Relaxed structures from a DFT study of H2 adsorbed on Mo(110) precovered with 1.7 acac per nm²

They can include metastable forms and reference structures, such as a clean host or a free molecule. Learned potentials proposed many of the starting structures, and made any amorphous part.

A slab (C15H23Mo100O6), relaxed in rev-vdW-DF2 with the first 50 atoms held:
144
Lattice="13.6343 0 0 -4.5448 12.8545 0 0 0 25" pbc="T T F"
Mo 0 0 6
Mo 2.727 0 6
Mo 5.454 0 6
Mo 8.181 0 6
Mo 10.907 0 6
Mo -0.909 2.571 6
Mo 1.818 2.571 6
Mo 4.545 2.571 6
Mo 7.272 2.571 6
Mo 9.998 2.571 6
Mo -1.818 5.142 6
Mo 0.909 5.142 6
Mo 3.636 5.142 6
Mo 6.363 5.142 6
Mo 9.089 5.142 6
Mo -2.727 7.713 6
Mo 0 7.713 6
Mo 2.727 7.713 6
Mo 5.454 7.713 6
Mo 8.181 7.713 6
Mo -3.636 10.284 6
Mo -0.909 10.284 6
Mo 1.818 10.284 6
Mo 4.545 10.284 6
Mo 7.272 10.284 6
Mo 0.909 1.286 8.226
Mo 3.636 1.286 8.226
Mo 6.363 1.286 8.226
Mo 9.089 1.286 8.226
Mo 11.816 1.286 8.226
Mo 0 3.856 8.226
Mo 2.727 3.856 8.226
Mo 5.454 3.856 8.226
Mo 8.181 3.856 8.226
Mo 10.907 3.856 8.226
Mo -0.909 6.427 8.226
Mo 1.818 6.427 8.226
Mo 4.545 6.427 8.226
Mo 7.272 6.427 8.226
Mo 9.999 6.427 8.226
Mo -1.818 8.998 8.226
Mo 0.909 8.998 8.226
Mo 3.636 8.998 8.226
Mo 6.363 8.998 8.226
Mo 9.089 8.998 8.226
Mo -2.727 11.569 8.226
Mo 0 11.569 8.226
Mo 2.727 11.569 8.226
Mo 5.454 11.569 8.226
Mo 8.181 11.569 8.226
Mo 1.828 2.57 10.426
Mo 7.264 2.594 10.42
Mo 12.722 2.562 10.439
Mo 0.891 5.126 10.41
Mo 3.631 5.141 10.443
Mo 6.349 5.131 10.408
Mo 11.803 5.13 10.44
Mo -0.915 10.275 10.441
Mo 4.554 10.28 10.427
Mo 9.986 10.281 10.437
Mo -1.844 12.833 10.418
Mo 9.076 12.847 10.431
Mo 6.364 12.851 10.442
Mo 5.449 0.015 10.499
Mo 8.178 0.007 10.461
Mo 4.562 2.554 10.496
Mo 9.981 2.583 10.471
Mo 9.092 5.167 10.503
Mo -2.71 7.725 10.472
Mo 0.014 7.723 10.492
Mo 2.709 7.738 10.49
Mo 5.451 7.719 10.456
Mo 8.205 7.71 10.507
Mo 1.829 10.307 10.47
Mo 7.282 10.278 10.467
Mo -2.756 11.535 12.547
Mo 9.149 1.311 12.58
Mo 11.794 1.279 12.578
Mo -0.03 3.849 12.556
Mo 2.679 3.878 12.574
Mo 10.988 3.871 12.635
Mo 4.58 6.38 12.579
Mo 6.281 9.031 12.6
Mo -1.821 9.094 12.603
Mo 8.165 11.547 12.579
Mo 2.816 11.601 12.619
Mo 5.435 11.566 12.576
Mo 0.891 1.279 12.656
Mo 3.523 1.271 12.674
Mo 6.511 1.342 12.698
Mo 5.4 3.823 12.652
Mo 8.172 3.896 12.656
Mo 1.849 6.318 12.669
Mo -0.852 6.433 12.665
Mo 7.131 6.396 12.673
Mo 10.094 6.449 12.702
Mo 3.615 8.962 12.681
Mo 9.048 8.967 12.677
Mo 0.896 9.103 12.69
Mo -0.012 11.647 12.674
O -0.557 8.722 14.238
O 2.103 12.707 14.248
O 5.527 2.378 14.261
O 10.208 4.943 14.257
O 9.094 7.472 14.255
O 2.199 8.534 14.259
H 1.111 0.986 14.509
H 0.525 1.639 14.482
C 4.31 0.284 14.739
C 4.328 1.748 14.67
C 8.961 4.412 14.678
C 7.911 6.843 14.703
C 2.01 7.2 14.693
C -0.631 7.383 14.694
C 0.865 12.178 14.684
C 7.889 5.394 14.794
C 0.651 6.694 14.783
H 0.594 5.758 15.348
H -1.089 12.771 15.318
H 3.421 3.564 15.403
H 7.024 5.025 15.354
H 4.042 6.95 15.375
H 6.98 8.681 15.372
H 9.827 2.617 15.503
H -2.561 7.676 15.617
H 1.788 10.472 15.634
C 3.619 2.534 15.747
C 3.013 6.787 15.741
C 7.179 7.658 15.739
C 9.093 3.389 15.782
C -1.594 7.206 15.843
C 1.009 11.219 15.84
H 2.662 2.07 16.017
H 8.126 2.895 15.96
H 2.901 5.726 15.998
H -1.776 6.137 16.028
H 6.22 7.193 16.001
H 0.065 10.682 16.011
H 4.254 2.59 16.651
H 9.424 3.867 16.723
H 2.873 7.391 16.658
H 7.793 7.741 16.656
H -1.179 7.66 16.761
H 1.277 11.771 16.76

A slab (C15H23Mo100O6), relaxed in rev-vdW-DF2 with the first 50 atoms held:
144
Lattice="13.6343 0 0 -4.5448 12.8545 0 0 0 25" pbc="T T F"
Mo 0 0 6
Mo 2.727 0 6
Mo 5.454 0 6
Mo 8.181 0 6
Mo 10.907 0 6
Mo -0.909 2.571 6
Mo 1.818 2.571 6
Mo 4.545 2.571 6
Mo 7.272 2.571 6
Mo 9.998 2.571 6
Mo -1.818 5.142 6
Mo 0.909 5.142 6
Mo 3.636 5.142 6
Mo 6.363 5.142 6
Mo 9.089 5.142 6
Mo -2.727 7.713 6
Mo 0 7.713 6
Mo 2.727 7.713 6
Mo 5.454 7.713 6
Mo 8.181 7.713 6
Mo -3.636 10.284 6
Mo -0.909 10.284 6
Mo 1.818 10.284 6
Mo 4.545 10.284 6
Mo 7.272 10.284 6
Mo 0.909 1.286 8.226
Mo 3.636 1.286 8.226
Mo 6.363 1.286 8.226
Mo 9.089 1.286 8.226
Mo 11.816 1.286 8.226
Mo 0 3.856 8.226
Mo 2.727 3.856 8.226
Mo 5.454 3.856 8.226
Mo 8.181 3.856 8.226
Mo 10.907 3.856 8.226
Mo -0.909 6.427 8.226
Mo 1.818 6.427 8.226
Mo 4.545 6.427 8.226
Mo 7.272 6.427 8.226
Mo 9.999 6.427 8.226
Mo -1.818 8.998 8.226
Mo 0.909 8.998 8.226
Mo 3.636 8.998 8.226
Mo 6.363 8.998 8.226
Mo 9.089 8.998 8.226
Mo -2.727 11.569 8.226
Mo 0 11.569 8.226
Mo 2.727 11.569 8.226
Mo 5.454 11.569 8.226
Mo 8.181 11.569 8.226
Mo 5.482 0.009 10.441
Mo 8.198 0.003 10.43
Mo 1.796 2.547 10.418
Mo 4.541 2.578 10.447
Mo 12.725 2.55 10.433
Mo -0.014 7.68 10.423
Mo 2.741 7.725 10.429
Mo 5.457 7.681 10.421
Mo 10.892 7.698 10.433
Mo -1.805 12.843 10.448
Mo 9.08 12.85 10.435
Mo 10.905 -0.001 10.472
Mo 7.29 2.576 10.456
Mo 10.004 2.584 10.454
Mo -1.803 5.108 10.465
Mo 0.924 5.137 10.501
Mo 6.349 5.146 10.452
Mo 3.621 5.153 10.499
Mo 9.072 5.163 10.48
Mo 8.177 7.733 10.482
Mo -3.623 10.294 10.465
Mo -0.899 10.291 10.476
Mo 1.81 10.311 10.467
Mo 4.551 10.293 10.453
Mo 7.293 10.28 10.494
Mo 3.68 8.989 12.54
Mo 0.906 1.247 12.55
Mo 3.671 1.311 12.568
Mo 6.358 1.303 12.558
Mo 11.832 1.275 12.574
Mo 5.514 3.846 12.597
Mo 10.893 3.84 12.588
Mo 8.185 3.858 12.6
Mo 10.069 6.39 12.593
Mo -0.957 6.468 12.608
Mo 0.962 8.94 12.607
Mo -2.733 11.63 12.593
Mo 5.392 11.599 12.618
Mo 9.081 1.263 12.683
Mo 2.749 3.733 12.666
Mo 0.04 3.812 12.695
Mo 4.533 6.342 12.655
Mo 1.81 6.546 12.713
Mo 7.241 6.468 12.738
Mo -1.77 8.979 12.671
Mo 6.225 9.001 12.651
Mo 9.16 9.022 12.7
Mo 2.715 11.532 12.664
Mo 8.149 11.527 12.654
Mo -0.009 11.689 12.715
O 9.028 7.422 14.111
O 0.334 6.105 14.227
O -1.455 11.157 14.195
O 3.104 6.022 14.299
O 8.249 10.081 14.3
O 1.321 11.078 14.259
H 8.73 1.661 14.516
H 9.224 0.948 14.555
C 2.943 4.668 14.679
C 0.293 4.762 14.693
C 7.005 9.554 14.702
C 1.163 9.739 14.677
C -1.477 9.833 14.708
C 1.601 4.124 14.806
C 7.832 7.045 14.774
C -0.17 9.199 14.791
C 6.863 8.127 14.871
H 3.235 9.487 15.216
H 6.158 11.48 15.242
H 5.005 4.435 15.294
H -0.187 8.232 15.306
H 1.58 3.19 15.375
H 5.966 7.848 15.432
H -1.676 4.964 15.546
H 8.676 5.262 15.631
C 2.232 9.276 15.633
H -3.419 10.064 15.628
C 3.989 4.219 15.674
C 6.283 10.466 15.666
C -0.684 4.577 15.829
H 2.157 8.195 15.816
H 3.92 3.14 15.866
C 8.042 6.109 15.933
C -2.429 9.651 15.865
H 5.292 10.073 15.924
H -0.789 3.51 16.074
H -2.549 8.579 16.084
H 7.076 5.713 16.276
H 3.861 4.763 16.63
H 2.149 9.817 16.595
H 6.877 10.57 16.594
H -0.339 5.113 16.734
H 8.524 6.633 16.78
H -2.036 10.152 16.769

A slab (C15H23Mo100O6), relaxed in rev-vdW-DF2 with the first 50 atoms held:
144
Lattice="13.6343 0 0 -4.5448 12.8545 0 0 0 25" pbc="T T F"
Mo 0 0 6
Mo 2.727 0 6
Mo 5.454 0 6
Mo 8.181 0 6
Mo 10.907 0 6
Mo -0.909 2.571 6
Mo 1.818 2.571 6
Mo 4.545 2.571 6
Mo 7.272 2.571 6
Mo 9.998 2.571 6
Mo -1.818 5.142 6
Mo 0.909 5.142 6
Mo 3.636 5.142 6
Mo 6.363 5.142 6
Mo 9.089 5.142 6
Mo -2.727 7.713 6
Mo 0 7.713 6
Mo 2.727 7.713 6
Mo 5.454 7.713 6
Mo 8.181 7.713 6
Mo -3.636 10.284 6
Mo -0.909 10.284 6
Mo 1.818 10.284 6
Mo 4.545 10.284 6
Mo 7.272 10.284 6
Mo 0.909 1.286 8.226
Mo 3.636 1.286 8.226
Mo 6.363 1.286 8.226
Mo 9.089 1.286 8.226
Mo 11.816 1.286 8.226
Mo 0 3.856 8.226
Mo 2.727 3.856 8.226
Mo 5.454 3.856 8.226
Mo 8.181 3.856 8.226
Mo 10.907 3.856 8.226
Mo -0.909 6.427 8.226
Mo 1.818 6.427 8.226
Mo 4.545 6.427 8.226
Mo 7.272 6.427 8.226
Mo 9.999 6.427 8.226
Mo -1.818 8.998 8.226
Mo 0.909 8.998 8.226
Mo 3.636 8.998 8.226
Mo 6.363 8.998 8.226
Mo 9.089 8.998 8.226
Mo -2.727 11.569 8.226
Mo 0 11.569 8.226
Mo 2.727 11.569 8.226
Mo 5.454 11.569 8.226
Mo 8.181 11.569 8.226
Mo 13.616 -0.001 10.438
Mo 1.798 2.544 10.413
Mo 10.012 2.574 10.44
Mo 12.716 2.568 10.44
Mo 0.92 5.134 10.435
Mo 11.805 5.131 10.439
Mo 6.352 5.165 10.417
Mo -0.016 7.692 10.406
Mo 2.726 7.714 10.441
Mo 5.441 7.701 10.406
Mo 10.895 7.7 10.444
Mo -1.827 12.848 10.441
Mo 3.642 12.843 10.416
Mo 5.46 0.023 10.466
Mo 4.541 2.585 10.501
Mo 7.278 2.57 10.47
Mo 3.653 5.125 10.495
Mo 9.07 5.158 10.472
Mo 8.183 7.741 10.503
Mo -3.619 10.299 10.472
Mo -0.893 10.293 10.494
Mo 1.802 10.309 10.491
Mo 4.542 10.286 10.451
Mo 7.295 10.282 10.502
Mo 6.357 12.853 10.468
Mo 0.879 1.267 12.552
Mo 6.426 1.312 12.589
Mo 11.82 1.263 12.589
Mo -0.019 3.858 12.574
Mo 8.233 3.904 12.557
Mo 10.914 3.853 12.584
Mo -0.927 6.415 12.562
Mo 10.085 6.445 12.633
Mo 1.766 6.45 12.583
Mo 3.673 8.938 12.576
Mo 5.377 11.589 12.589
Mo -2.731 11.666 12.598
Mo 9.083 1.268 12.679
Mo 3.612 1.359 12.68
Mo 2.599 3.845 12.672
Mo 5.601 3.915 12.705
Mo 4.49 6.393 12.655
Mo 7.261 6.475 12.657
Mo 0.944 8.879 12.682
Mo -1.759 9.001 12.667
Mo 6.227 8.972 12.673
Mo 9.188 9.026 12.703
Mo 2.705 11.517 12.663
Mo 8.134 11.54 12.676
Mo -0.018 11.68 12.688
O 5.713 2.411 14.229
O -1.468 11.288 14.232
O 4.627 4.957 14.274
O 9.309 7.522 14.258
O 8.214 10.057 14.27
O 1.289 11.111 14.253
H 8.548 1.183 14.515
H 9.071 1.865 14.499
C 4.473 1.9 14.691
C 3.419 4.332 14.669
C 8.061 6.996 14.676
C 7.023 9.431 14.701
C 1.103 9.78 14.694
C -1.54 9.951 14.694
C 3.394 2.878 14.773
C 6.995 7.983 14.8
C -0.255 9.267 14.783
H 2.517 6.17 15.348
H 2.537 2.519 15.352
H 6.128 7.617 15.361
H -0.307 8.335 15.355
H 3.133 9.544 15.386
H 6.103 11.272 15.372
H 8.923 5.197 15.492
H 5.389 0.179 15.62
H -3.465 10.25 15.627
C 2.668 5.135 15.704
C 2.104 9.378 15.748
C 6.287 10.246 15.736
C 4.625 0.936 15.842
C 8.188 5.967 15.775
C -2.499 9.775 15.846
H 1.681 4.696 15.905
H 7.221 5.473 15.95
H 3.676 0.41 16.026
H 1.998 8.317 16.011
H -2.683 8.707 16.03
H 5.321 9.788 15.985
H 3.243 5.177 16.648
H 8.52 6.439 16.719
H 1.958 9.986 16.662
H 6.894 10.316 16.659
H 4.913 1.48 16.76
H -2.077 10.226 16.764

A slab (C15H23Mo100O6), relaxed in rev-vdW-DF2 with the first 50 atoms held:
144
Lattice="13.6343 0 0 -4.5448 12.8545 0 0 0 25" pbc="T T F"
Mo 0 0 6
Mo 2.727 0 6
Mo 5.454 0 6
Mo 8.181 0 6
Mo 10.907 0 6
Mo -0.909 2.571 6
Mo 1.818 2.571 6
Mo 4.545 2.571 6
Mo 7.272 2.571 6
Mo 9.998 2.571 6
Mo -1.818 5.142 6
Mo 0.909 5.142 6
Mo 3.636 5.142 6
Mo 6.363 5.142 6
Mo 9.089 5.142 6
Mo -2.727 7.713 6
Mo 0 7.713 6
Mo 2.727 7.713 6
Mo 5.454 7.713 6
Mo 8.181 7.713 6
Mo -3.636 10.284 6
Mo -0.909 10.284 6
Mo 1.818 10.284 6
Mo 4.545 10.284 6
Mo 7.272 10.284 6
Mo 0.909 1.286 8.226
Mo 3.636 1.286 8.226
Mo 6.363 1.286 8.226
Mo 9.089 1.286 8.226
Mo 11.816 1.286 8.226
Mo 0 3.856 8.226
Mo 2.727 3.856 8.226
Mo 5.454 3.856 8.226
Mo 8.181 3.856 8.226
Mo 10.907 3.856 8.226
Mo -0.909 6.427 8.226
Mo 1.818 6.427 8.226
Mo 4.545 6.427 8.226
Mo 7.272 6.427 8.226
Mo 9.999 6.427 8.226
Mo -1.818 8.998 8.226
Mo 0.909 8.998 8.226
Mo 3.636 8.998 8.226
Mo 6.363 8.998 8.226
Mo 9.089 8.998 8.226
Mo -2.727 11.569 8.226
Mo 0 11.569 8.226
Mo 2.727 11.569 8.226
Mo 5.454 11.569 8.226
Mo 8.181 11.569 8.226
Mo -0.897 2.604 10.423
Mo 1.833 2.588 10.431
Mo 7.269 2.603 10.422
Mo 9.986 2.559 10.425
Mo -2.709 7.739 10.421
Mo 0.002 7.733 10.43
Mo 8.174 7.693 10.428
Mo -3.641 10.297 10.443
Mo -0.899 10.287 10.44
Mo 4.527 10.276 10.442
Mo 7.252 10.27 10.449
Mo 5.432 0.003 10.495
Mo 4.549 2.553 10.482
Mo 3.651 5.127 10.478
Mo 6.375 5.141 10.457
Mo 9.107 5.131 10.496
Mo 11.803 5.147 10.496
Mo 0.891 5.171 10.46
Mo 2.721 7.707 10.46
Mo 5.438 7.707 10.457
Mo 1.814 10.287 10.47
Mo -1.83 12.844 10.465
Mo 3.631 12.839 10.454
Mo 6.376 12.829 10.469
Mo 9.08 12.846 10.476
Mo 9.047 1.284 12.542
Mo 6.504 1.287 12.648
Mo 11.763 1.349 12.61
Mo 0.048 3.821 12.61
Mo 2.655 3.902 12.599
Mo 8.192 3.937 12.647
Mo 1.84 6.446 12.597
Mo 4.52 6.435 12.599
Mo 7.212 6.436 12.589
Mo -1.791 9.036 12.551
Mo 0.909 9.01 12.585
Mo 3.645 9.012 12.605
Mo 6.328 8.985 12.561
Mo 9.062 8.976 12.621
Mo -2.723 11.51 12.592
Mo 2.795 11.53 12.619
Mo 0.86 1.304 12.658
Mo 3.568 1.265 12.696
Mo 10.915 3.733 12.711
Mo 5.484 3.817 12.739
Mo -0.95 6.464 12.697
Mo 9.985 6.529 12.651
Mo 8.192 11.494 12.693
Mo 0.038 11.611 12.656
Mo 5.465 11.601 12.679
O 3.693 2.863 14.113
O -1.244 4.173 14.231
O -3.995 11.949 14.211
O 4.489 0.207 14.291
O 9.618 4.252 14.295
O 6.875 12.073 14.255
H 9.54 9.072 14.459
H 8.676 9.207 14.466
C 0.59 0.429 14.695
C 11.585 0.555 14.681
C 5.732 0.736 14.695
C -1.207 5.517 14.693
C 9.772 5.608 14.668
C 12.925 1.082 14.78
C 4.89 3.242 14.774
C 11.117 6.159 14.783
C 5.866 2.166 14.861
H 2.047 11.668 15.238
H 9.522 0.81 15.251
H -0.679 2.049 15.294
H 7.709 5.858 15.286
H -2.5 7.096 15.348
H 6.763 2.449 15.422
H 2.528 0.187 15.619
H 4.042 5.021 15.639
H 0.749 5.315 15.573
C 10.531 1.015 15.655
C 8.729 6.039 15.674
C 1.912 12.683 15.66
C 1.545 0.62 15.848
H 10.612 2.095 15.839
C -0.245 5.705 15.841
H 7.445 0.228 15.92
C 4.679 4.173 15.935
H 8.819 7.104 15.92
H 1.683 1.693 16.048
H -0.14 6.772 16.083
H 5.644 4.572 16.278
H 10.628 0.472 16.614
H 8.844 5.45 16.605
H 1.318 12.575 16.588
H -0.604 5.174 16.744
H 1.145 0.142 16.762
H 4.2 3.645 16.781

A slab (C15H23Mo100O6), relaxed in rev-vdW-DF2 with the first 50 atoms held:
144
Lattice="13.6343 0 0 -4.5448 12.8545 0 0 0 25" pbc="T T F"
Mo 0 0 6
Mo 2.727 0 6
Mo 5.454 0 6
Mo 8.181 0 6
Mo 10.907 0 6
Mo -0.909 2.571 6
Mo 1.818 2.571 6
Mo 4.545 2.571 6
Mo 7.272 2.571 6
Mo 9.998 2.571 6
Mo -1.818 5.142 6
Mo 0.909 5.142 6
Mo 3.636 5.142 6
Mo 6.363 5.142 6
Mo 9.089 5.142 6
Mo -2.727 7.713 6
Mo 0 7.713 6
Mo 2.727 7.713 6
Mo 5.454 7.713 6
Mo 8.181 7.713 6
Mo -3.636 10.284 6
Mo -0.909 10.284 6
Mo 1.818 10.284 6
Mo 4.545 10.284 6
Mo 7.272 10.284 6
Mo 0.909 1.286 8.226
Mo 3.636 1.286 8.226
Mo 6.363 1.286 8.226
Mo 9.089 1.286 8.226
Mo 11.816 1.286 8.226
Mo 0 3.856 8.226
Mo 2.727 3.856 8.226
Mo 5.454 3.856 8.226
Mo 8.181 3.856 8.226
Mo 10.907 3.856 8.226
Mo -0.909 6.427 8.226
Mo 1.818 6.427 8.226
Mo 4.545 6.427 8.226
Mo 7.272 6.427 8.226
Mo 9.999 6.427 8.226
Mo -1.818 8.998 8.226
Mo 0.909 8.998 8.226
Mo 3.636 8.998 8.226
Mo 6.363 8.998 8.226
Mo 9.089 8.998 8.226
Mo -2.727 11.569 8.226
Mo 0 11.569 8.226
Mo 2.727 11.569 8.226
Mo 5.454 11.569 8.226
Mo 8.181 11.569 8.226
Mo 1.831 2.603 10.422
Mo 4.56 2.587 10.429
Mo 9.997 2.601 10.42
Mo 12.713 2.559 10.428
Mo -2.723 7.705 10.448
Mo 0.024 7.736 10.417
Mo 2.729 7.732 10.43
Mo -0.922 10.295 10.447
Mo 1.825 10.288 10.437
Mo 7.254 10.275 10.443
Mo 9.968 10.275 10.441
Mo 8.159 0.003 10.494
Mo 7.275 2.554 10.483
Mo -1.802 5.13 10.499
Mo 0.895 5.146 10.502
Mo 6.377 5.125 10.476
Mo 9.103 5.138 10.453
Mo 3.617 5.172 10.46
Mo 5.45 7.707 10.46
Mo 8.169 7.704 10.454
Mo 4.539 10.287 10.47
Mo -4.533 12.829 10.467
Mo -1.827 12.848 10.477
Mo 0.897 12.845 10.465
Mo 6.358 12.84 10.454
Mo 11.776 1.288 12.542
Mo 0.916 9.037 12.546
Mo 0.861 1.339 12.604
Mo 9.228 1.287 12.644
Mo 2.772 3.818 12.606
Mo 5.383 3.899 12.595
Mo 4.569 6.445 12.595
Mo 7.251 6.435 12.602
Mo 9.932 6.437 12.597
Mo -1.856 8.969 12.561
Mo 3.636 9.007 12.579
Mo 6.372 9.016 12.597
Mo 9.074 8.981 12.563
Mo -0.002 11.502 12.601
Mo 5.518 11.531 12.618
Mo 3.591 1.302 12.659
Mo 6.293 1.262 12.695
Mo 0.006 3.735 12.713
Mo 8.213 3.816 12.737
Mo 10.918 3.942 12.654
Mo 1.784 6.47 12.696
Mo -0.926 6.551 12.661
Mo -2.72 11.447 12.714
Mo 2.759 11.609 12.655
Mo 8.189 11.597 12.68
O 6.412 2.859 14.113
O 1.482 4.167 14.23
O -1.27 11.922 14.221
O 7.211 0.204 14.291
O -1.288 4.268 14.3
O -4.043 12.057 14.26
C 3.315 0.406 14.693
C 0.678 0.542 14.672
C 8.455 0.736 14.691
C 1.528 5.512 14.69
C -1.122 5.623 14.674
C 2.019 1.064 14.774
C 7.61 3.24 14.77
C 0.224 6.161 14.795
C 8.587 2.166 14.857
H 12.248 0.825 15.232
H 4.777 11.67 15.234
H 2.051 2.03 15.289
H 10.453 5.859 15.294
H 9.482 2.449 15.419
H 0.251 7.095 15.364
H 5.253 0.169 15.621
C 13.259 1.02 15.637
H 6.764 5.019 15.636
H 3.491 5.301 15.554
C 11.47 6.089 15.663
C 4.639 12.685 15.656
C 4.269 0.602 15.846
H -0.281 2.1 15.815
C 2.501 5.695 15.831
H -2.1 7.173 15.827
H 10.171 0.234 15.915
C 7.402 4.173 15.932
H 4.407 1.676 16.043
H 2.612 6.761 16.074
H 8.368 4.571 16.273
H 13.344 0.483 16.601
H 11.604 5.574 16.633
H 4.046 12.575 16.583
H 2.147 5.163 16.735
H 3.868 0.126 16.76
H 6.925 3.644 16.779
H 11.257 3.04 17.098
H 10.87 2.76 17.679

A slab (C15H23Mo100O6), relaxed in rev-vdW-DF2 with the first 50 atoms held:
144
Lattice="13.6343 0 0 -4.5448 12.8545 0 0 0 25" pbc="T T F"
Mo 0 0 6
Mo 2.727 0 6
Mo 5.454 0 6
Mo 8.181 0 6
Mo 10.907 0 6
Mo -0.909 2.571 6
Mo 1.818 2.571 6
Mo 4.545 2.571 6
Mo 7.272 2.571 6
Mo 9.998 2.571 6
Mo -1.818 5.142 6
Mo 0.909 5.142 6
Mo 3.636 5.142 6
Mo 6.363 5.142 6
Mo 9.09 5.142 6
Mo -2.727 7.713 6
Mo 0 7.713 6
Mo 2.727 7.713 6
Mo 5.454 7.713 6
Mo 8.181 7.713 6
Mo -3.636 10.284 6
Mo -0.909 10.284 6
Mo 1.818 10.284 6
Mo 4.545 10.284 6
Mo 7.272 10.284 6
Mo 0.909 1.286 8.226
Mo 3.636 1.286 8.226
Mo 6.363 1.286 8.226
Mo 9.09 1.286 8.226
Mo 11.816 1.286 8.226
Mo 0 3.856 8.226
Mo 2.727 3.856 8.226
Mo 5.454 3.856 8.226
Mo 8.181 3.856 8.226
Mo 10.907 3.856 8.226
Mo -0.909 6.427 8.226
Mo 1.818 6.427 8.226
Mo 4.545 6.427 8.226
Mo 7.272 6.427 8.226
Mo 9.998 6.427 8.226
Mo -1.818 8.998 8.226
Mo 0.909 8.998 8.226
Mo 3.636 8.998 8.226
Mo 6.363 8.998 8.226
Mo 9.09 8.998 8.226
Mo -2.727 11.569 8.226
Mo 0 11.569 8.226
Mo 2.727 11.569 8.226
Mo 5.454 11.569 8.226
Mo 8.181 11.569 8.226
Mo 1.831 2.603 10.422
Mo 4.56 2.587 10.429
Mo 9.996 2.601 10.42
Mo 12.713 2.559 10.427
Mo -2.723 7.705 10.448
Mo 0.024 7.735 10.416
Mo 2.729 7.732 10.429
Mo -0.922 10.295 10.447
Mo 1.825 10.288 10.437
Mo 7.254 10.275 10.442
Mo 9.968 10.275 10.44
Mo 8.159 0.003 10.493
Mo 7.275 2.553 10.482
Mo -1.802 5.13 10.499
Mo 0.895 5.146 10.501
Mo 6.377 5.124 10.476
Mo 9.102 5.138 10.453
Mo 3.617 5.172 10.459
Mo 5.449 7.707 10.46
Mo 8.169 7.704 10.454
Mo 4.539 10.287 10.469
Mo -4.533 12.829 10.467
Mo -1.827 12.848 10.476
Mo 0.897 12.844 10.464
Mo 6.358 12.84 10.454
Mo 11.776 1.287 12.541
Mo 0.916 9.037 12.546
Mo 0.861 1.339 12.603
Mo 9.228 1.286 12.644
Mo 2.771 3.818 12.606
Mo 5.383 3.898 12.594
Mo 4.568 6.445 12.594
Mo 7.251 6.435 12.601
Mo 9.931 6.437 12.597
Mo -1.856 8.969 12.561
Mo 3.635 9.006 12.578
Mo 6.372 9.015 12.596
Mo 9.073 8.981 12.563
Mo -0.002 11.502 12.6
Mo 5.518 11.53 12.618
Mo 3.591 1.302 12.658
Mo 6.293 1.262 12.694
Mo 0.006 3.734 12.712
Mo 8.212 3.816 12.737
Mo 10.918 3.942 12.653
Mo 1.783 6.469 12.696
Mo -0.927 6.55 12.66
Mo -2.721 11.447 12.714
Mo 2.759 11.609 12.655
Mo 8.188 11.597 12.68
O 6.411 2.858 14.112
O 1.482 4.168 14.229
O -1.271 11.923 14.22
O 7.21 0.204 14.29
O -1.289 4.266 14.299
O -4.043 12.057 14.26
C 3.314 0.407 14.693
C 0.677 0.541 14.672
C 8.454 0.736 14.691
C 1.526 5.512 14.691
C -1.124 5.621 14.673
C 2.018 1.064 14.774
C 7.609 3.24 14.769
C 0.221 6.16 14.795
C 8.586 2.166 14.856
H 12.247 0.824 15.231
H 4.773 11.67 15.238
H 2.05 2.03 15.289
H 10.45 5.855 15.292
H 9.481 2.449 15.419
H 0.247 7.094 15.365
H 5.252 0.17 15.62
C 13.257 1.02 15.636
H 6.76 5.018 15.635
H 3.489 5.302 15.556
C 11.467 6.084 15.663
C 4.637 12.685 15.658
C 4.268 0.603 15.846
H -0.283 2.1 15.813
C 2.498 5.695 15.832
H -2.103 7.167 15.831
H 10.168 0.233 15.918
C 7.398 4.172 15.931
H 4.405 1.677 16.043
H 2.608 6.761 16.076
H 8.364 4.572 16.273
H 13.342 0.484 16.601
H 11.6 5.564 16.632
H 4.042 12.577 16.585
H 2.143 5.162 16.735
H 3.868 0.126 16.76
H 6.921 3.643 16.778
H 11.253 3.011 17.145
H 10.856 2.731 17.719
